Computed values

## Ga adatom on free-standing graphene with a 21.8° tilt grain boundary of pentagon-heptagon pairs
RPBE on r2SCAN+rVV10 geometries results
remark: not checked against measurements
ΔE‡ for passage through the sheet, relative to the landing site: 7.06 eV

## aqueous conversion of [VOF(OH)2] (tetrahedral, singlet) to [VO2F(H2O)3] (octahedral, singlet), water in the balanced reaction taken as liquid
ωB97M-V/SMD//B3LYP-D4 with no outer waters results
remark: not checked against measurements
standard Gibbs free energy change at 25 °C: 29.0 kJ/mol

## Si(100)-(2×1):F with one F per dimer atom, etch step (*Si)2(*SiF)CF + F2(g) → (*Si)2CF2 + *SiF2 (F2 breaking the C-Si dimer bond; C in place of the reacting Si atom), in-plane cell area of 1.18 nm²
r2SCAN+rVV10 results
remark: its k-points omit Γ, so the gap may be too wide
theoretical electronic band gap of the thin slab prior to the step, with surface states included: 1.37 eV
theoretical thin-slab E_gap incl. surface states after reaction and desorption of any volatile product: 1.44 eV

## clean, dimerized Si0.5Ge0.5(100) with p(2x2) dimer buckling, surface Si atom (bonded to 3 Ge, and to C of the adsorbate; 0.4 Å below the adsorbate-free surface's top heavy atom) beside reacted AlEt3 (split into C4H10Al (on Ge) and C2H5 (on Si)), adsorbate coverage of 0.82 per nm²
PBEsol ΔSCF on r2SCAN+rVV10 geometries results
remark: its lab check passed, but had no case like this; one random arrangement of the alloy; other products may be lower
Si 2p3/2 XPS peak position on a binding-energy scale zeroed at the adsorbate-free surface's vacuum level and calibrated with one measured line: 104.28 eV
silicon 2p3/2 core-electron binding energy shift (ΔCEBE) from the same level in the substrate: -0.02 eV

## an isolated pair of neutral He and Ni atoms, lowest electronic state found, relative to the separate atoms
scalar-relativistic PBE0 results
remark: not checked against measurements
two-body interaction energy at 0.05 Å separation: 11065.8 eV
two-body interaction energy at 0.07 Å separation: 6963.3 eV
two-body interaction energy at 0.1 Å separation: 4096.3 eV
two-body interaction energy at 0.125 Å separation: 2874.2 eV
two-body interaction energy at 0.15 Å separation: 2114.2 eV
two-body interaction energy at 0.2 Å separation: 1234.6 eV

## amorphous Si28B24N54C8H10 cell representing SiBCN with 8 at.% H, reaction Si-C + NH3 → Si-NH2 + H-C of one molecule with one Si-C bond, site selected as typical, Si–C distance 1.82 Å, first shell of 3 N and 1 C for the attacked Si, 2 B and 2 Si for the leaving C, Si–C–neighbor angles 104°, 111°, 119°
rev-vdW-DF2 on r2SCAN+rVV10 geometries results
remark: not checked against measurements; the glass is a bond-switching model; other bonds change too; this glass's gap and easiest reactions may be those of defects
energy of the unreacted molecule adjacent to the bond vs. the isolated molecule and guest-free glass: 8.01 eV

## gas-phase dissociative electron attachment e⁻ + GaMe2(CH2SiMe3) → GaMe2 + CH2SiMe3⁻
ωB97M-V//ωB97X-D3(BJ) results
remark: not checked against measurements
thermochemical reaction threshold ΔE(0 K): 2.43 eV

## atomic O adsorbed on β-Si3N4(0001) with 6.0 Si-H and 6.0 NH per nm², coverage 0.67 per nm², reacted: OH (with H from the surface, on Si)
ωB97M-V//r2SCAN+rVV10 results
remark: not checked against measurements; other products may be lower
reactive adsorption energy relative to the gas-phase molecule (negative = exothermic): -6.49 eV

## Er-substituted polar orthorhombic ZrO2 with Er on 6.25% of cation sites and 1.56% of the O sites vacant to compensate it, (111) thin film under 0% biaxial strain, one quasirandom Zr30Er2O63 supercell
r2SCAN+rVV10 results
remark: not checked against measurements
unit-cell parameter a: 5.274 Å
b-axis lattice parameter: 5.076 Å
c-axis lattice parameter: 5.116 Å

## wurtzite GaN with Sr on 25% of the cation sites and Hf on 25% of the cation sites, stress-free, one quasi-random Ga24Sr12Hf12N48 cell, single domain
r2SCAN results
remark: not checked against measurements
C11: 188 GPa
C12: 114 GPa
C13: 92 GPa
C33: 161 GPa
C44: 56 GPa

## Al2O3 on Al0.25Ga0.75N(0001), Al atom (bonded to 4 O at 1.74 to 1.86 Å; 2.3 Å from the defect's centre; 4.1 Å into the amorphous Al2O3 from the interface at the N face (000-1) of Al0.25Ga0.75N) at an O vacancy (charge 0; 3.2 Å into the amorphous Al2O3 from the interface at the N face (000-1) of Al0.25Ga0.75N) in a stack
PBEsol ΔSCF on HSE06 geometries results
remark: atoms' shifts narrowly missed their lab check; one small model of the interface; the glass has partly ordered; the frozen core made Al's shifts 12% off in test molecules
Al 2p BE shift vs. the same atom without the defect: -0.43 eV
initial-state contribution to the Al 2p core-level shift relative to the same atom without the defect: 0.03 eV
final-state component of the Al 2p CLS vs. the same atom in the defect-free cell: -0.46 eV

## gas-phase reaction Co(SiCl3)(CO)4 → Co(CO)4 + SiCl3
ωB97M(2)//PBE0-D3(BJ) results
remark: not checked against measurements; far from the other functionals
ΔH_diss(298 K) of the bond: 344.8 kJ/mol

## AlN(10-10) with 1 ML NH2 atop surface Al and 1 ML H atop surface N (one per site), band of the antisymmetric N-H stretch of NH2 bonded to Al (one mode per cell) at the reacting site after the step N-H* + Hf(NEtMe)4 → N-Hf(NEtMe)3* + HNEtMe, simulation cell of 0.9 nm²
PBEsol results
remark: the product may have lower forms
mean bond distance of the stretching bonds: 1.024 Å

## gas-phase reaction [Al(NHMe)3]2 → 2 Al(NHMe)3
a collision-limit estimate on PBE0-D3(BJ) results
remark: not checked against measurements
common logarithm of an upper bound on the high-pressure-limit rate constant in s⁻¹ at 200 °C: -4.8
common logarithm of an upper bound on the high-pressure-limit rate constant in s⁻¹ at 300 °C: -0.5
common logarithm of an upper bound on the high-pressure-limit rate constant in s⁻¹ at 400 °C: 2.6

## InGaZnO4 in the amorphous state, O atom (neighbours Zn at 2.00 Å (which has 4 O), In at 2.10 Å (5 O), Ga at 2.16 Å (5 O), In at 2.19 Å (5 O); 2.13 Å from the defect) at an O vacancy holding one H (charge +1; as H on metal; the missing O was bonded to 1 In, 2 Ga and 1 Zn; nearest metals Ga at 1.8 Å, Zn at 2.1 Å, In at 2.3 Å, Ga at 2.3 Å and Ga at 3.4 Å)
LAK on r2SCAN geometries results
remark: such values missed their lab check; a learned potential made the glass
¹⁷O NMR quadrupolar coupling parameter C_Q: -2.03 MHz
quadrupolar asymmetry: 0.69

## clean Si(001)-2x1, reaction SiH3CH3(g) → SiH2CH3* + H* (dissociative adsorption; SiH2CH3 goes to the P atom and H to the Si atom) at the two atoms of one dimer (bare Si and bare P), surface supercell of 2.36 nm²
transition-state theory on r2SCAN+rVV10 results
remark: this method missed its lab check on barriers
decadic logarithm of the rate per available site in 1/s, from the gas phase over the barrier, at 1 Torr and 400 °C: 1.1
decadic logarithm of the rate per available site in 1/s, from the gas phase over the barrier, at 1 Torr and 600 °C: 1.3
decadic logarithm of the rate per available site in 1/s, from the gas phase over the barrier, at 1 Torr and 800 °C: 1.4
decadic logarithm of the rate per available site in 1/s, from the gas phase over the barrier, at 1 Torr and 1000 °C: 1.5
base-10 logarithm of the rate constant (s⁻¹) at 400 °C, with the adsorbed state as the initial state: 9.9
base-10 logarithm of the rate constant (s⁻¹) at 600 °C, with the adsorbed state as the initial state: 10.3